IrTeSe2 (P1) by HSE06 -> calculated VBM–CBM gap 0.39 eV
Bi2InO4Cl (P4/mmm) by HSE06 -> calculated VBM–CBM gap 2.56 eV
PtTeIBr (P21/m) by r2SCAN+rVV10 -> calculated VBM–CBM gap 0.19 eV
Ag4SeF (P21/m) by HSE06 -> calculated VBM–CBM gap 0.00 eV
Na2Np2HfS6 (C2/m) by HSE06 -> calculated VBM–CBM gap 1.30 eV
NiPd6In5 (Immm) by r2SCAN -> calculated VBM–CBM gap 0.00 eV
TaOI2Br (C2/m) by r2SCAN+rVV10 -> calculated VBM–CBM gap 1.37 eV
Rb2TcI4Cl2 (C2/m) by r2SCAN+rVV10 -> calculated VBM–CBM gap 1.23 eV